Calculated properties

Mn4FePtNi4 (space group P4/m, tetragonal), (110) surface plane, d_slab = 14.1 Å by GGA-PBEsol (remark: doubtful: the cells may differ in a second way, such as a distortion that only some of them made, so their differences needn't come from the stated change) → surface formation energy 2.19 J/m2
NbW3Mo2 (space group Imma, orthorhombic), (110) surface plane, d_slab = 8.1 Å by SevenNet-l3i5 (machine-learned potential) → surface formation energy 3.80 J/m2
Au2GeBi2 (space group P-1, triclinic), (010) surface plane, d_slab = 12.0 Å by HSE (remark: doubtful: it includes the strain energy of another functional's geometry) → surface formation energy 0.51 J/m2
Y4SiSe3 (space group I4/mmm, tetragonal), (100) surface plane, d_slab = 14.3 Å by HSE (remark: doubtful: it includes the strain energy of another functional's geometry) → surface formation energy 0.64 J/m2
9R Li (space group R-3m, rhombohedral), (0001) surface plane, d_slab = 14.9 Å by vdW-DF → surface formation energy 0.58 J/m2
Mg2Ir3Sb (space group P-3m1, trigonal), (10-10) surface plane, d_slab = 11.5 Å by r2SCAN+SOC (remark: doubtful: it includes the strain energy of another functional's geometry) → surface formation energy 1.58 J/m2
VW2 (space group I4/mmm), (001) surface, 4.6 Å film by HSE (remark: doubtful: it includes the strain energy of another functional's geometry) → surface formation energy 4.39 J/m2
SrIn5 (space group P6/mmm, hexagonal), (10-10) surface plane, d_slab = 9.0 Å by BLYP (remark: doubtful: it includes the strain energy of another functional's geometry) → surface formation energy 0.26 J/m2
BeZnS2 (space group Pmc21, orthorhombic), (010) surface plane, d_slab = 6.3 Å by GGA-PBEsol → surface formation energy 0.56 J/m2
Sc4FeGa (space group C2/c, monoclinic), (001) surface plane, d_slab = 10.6 Å by HSE (remark: doubtful: it includes the strain energy of another functional's geometry) → surface formation energy 1.51 J/m2
MgPb4S2Se3 (space group R3m, rhombohedral), (11-20) surface plane, d_slab = 4.2 Å by vdW-DF2 (remark: doubtful: it includes the strain energy of another functional's geometry) → surface formation energy 0.23 J/m2
WCo5Pt6 (space group Cmmm, orthorhombic), (010) surface plane, d_slab = 17.0 Å by HSE (remark: doubtful: it includes the strain energy of another functional's geometry) → surface formation energy 2.03 J/m2